Calculated properties

FeSi-type RuSi (P213), -1.5% uniaxial strain along [111] by GGA-PBE => lowest Γ-point phonon frequency excluding acoustic modes (imaginary reported as negative) 159.7 cm-1